First-principles data

| formula | space group | theory | remark | elastic-constant Debye temperature T_D [K] |
|---|---|---|---|---|
| Sc2SeS | R3m | DFT-PBEsol | - | 466.7 |
| HfZrRh2As2 | P-4m2 | PBEsol+U | - | 325.8 |
| Be2ZnSe2Te | I-4m2 | DFT-PBEsol | - | 339.9 |
| Ca1 Cl1 I3 Rb2 | Immm, orthorhombic | DFT-PBEsol | - | 121.8 |
| Cu2 Ru1 W1 | I4/mmm, tetragonal | DFT-PBEsol | - | 342.8 |
| ZrTi2SiO8 | Cmmm | DFT-PBEsol | - | 772.2 |
| Cs1 Ge1 I6 Sb1 | P312, trigonal | DFT (LDA) | doubtful: it relaxed to a cell whose proportions differ from the given one's by over 8% | 87.81 |
| Ag2 S2 Sr1 | P-3m1, trigonal | HISS+SOC | - | 270.3 |